Simulation summary

V3Sn (Cmcm), (001) surface, ending in V3Sn over V3Sn by r2SCAN -> surface energy γ 1.7 J/m²
monoclinic FeMnBaF₇ (011) (No. 14), F-terminated, with F, a half-occupied layer of F and BaFeF beneath by r²SCAN+U -> surface energy γ 0.6 J/m²
cubic PdRhNb₆ (111) (No. 200), terminated by a half-occupied layer of Pd, with 3 Nb beneath by r2SCAN -> surface energy γ 2.5 J/m²
orthorhombic SnFeAg₂Se₄ (110) (No. 31), Sn-terminated, with Se beneath by r²SCAN+rVV10 -> surface energy γ 0.4 J/m²
monoclinic SnGeTe₂ (010) (No. 6), terminated by a half-occupied layer of GeTe, with SnTe beneath by r²SCAN+rVV10 -> surface energy γ 0.4 J/m²
triclinic C₆H₈Ag₂N₄O₆S (11-1) (No. 2), terminated by H (out of HO₂), with CNO, 2 H, 2 O (out of HO₂) and AgH beneath by r²SCAN+rVV10 -> surface energy γ 0.3 J/m²
monoclinic Al₂La₄O₉ (20-1) (No. 14), AlO₂-terminated, with La₄O₅ beneath by r2SCAN -> surface energy γ 1.1 J/m²
tetragonal VAlO₄ (100) (No. 82), terminated by a half-occupied layer of O, with O beneath by r2SCAN -> surface energy γ 0.8 J/m²
monoclinic Ga₄BaSe₇ (010) (No. 7), terminated by a half-occupied layer of Se, with BaGaSe beneath by r²SCAN+rVV10 -> surface energy γ 0.6 J/m²
LiSrBS3 (Pnma), (001) surface, ending in 3 S over SrB by r2SCAN -> surface energy γ 0.3 J/m²
Ba3NbP3O (Pnma), (001) surface, ending in Ba3P over 2 P by r²SCAN+rVV10 -> surface energy γ 0.4 J/m²
monoclinic Zr₅HfN₅ (010) (No. 12), Zr5HfN5-terminated, with Zr5HfN5 beneath by r2SCAN -> surface energy γ 1.6 J/m²